Crystal & System & Method & Remark & Mean energy of the second-lowest Ta d level in the conduction band (above the valence band edge) [eV] & Bottom of the second-lowest Ta d level in the conduction band (above the valence band edge) [eV] & Top of the second-lowest Ta d level in the conduction band (above the valence band edge) [eV] & Filling of the second-lowest Ta d level in the conduction band [%] & Share on Ta of the second-lowest Ta d level in the conduction band [%] \\
\hline
InGaZnO4 (R3m) doped with tantalum to 4.9×10²⁰ atoms/cm³ (4% of the gallium sites) & Ga/Zn layer-ordered crystal, periodic neutral dopants, pristine r2SCAN cell, no SOC & TASK on r²SCAN geometries & not checked against measurements & 4.86 & 4.73 & 4.96 & 0.0 & 48 \\